1. Ni2Sb3 (P63/mmc), (0001) facet, treated as non-magnetic: r2SCAN meta-GGA work function 4.85 eV
2. Ta4C3 (C2/m), (001) facet: r2SCAN meta-GGA work function 3.66 eV
3. Sc2O (P-3m1), (01-12) facet: r2SCAN meta-GGA work function 3.22 eV
4. Pd5Ge (C2/m), (023) facet: r2SCAN meta-GGA work function 4.99 eV
5. ScZr2In (I4/mmm), (100) facet: DFT (PBEsol) work function 3.69 eV
6. Fe8Co2Ga (C2/m), (010) surface: r2SCAN meta-GGA work function 3.83 eV
7. V5GaC2 (Immm), (015) facet: r2SCAN+rVV10 work function 3.92 eV
8. C40 TiSi2, (22-43) facet: r2SCAN meta-GGA work function 4.15 eV; vs experiment: TiSi2 (Fddd): work function = 4 eV (approximate mid-value of reported values)